Simulation summary

Sn4SiGe3 [#160] by HSEsol -> DOS within ~0.2 eV of E_F 0.050 states/eV per atom
WRuAl2 [#123] by HSE06 hybrid DFT -> calculated band-gap energy 0.00 eV
Mg2Zn3S4Se [#44] by WC -> mean atomic volume 21.6 Å³ per atom
Co3PdMn4 [#229] by r2SCAN meta-GGA -> DOS within ~0.2 eV of E_F 0.729 states/eV per atom, spin polarization near the Fermi level 68.86 %, maximum spin magnetic moment on a single atom 3.430 μB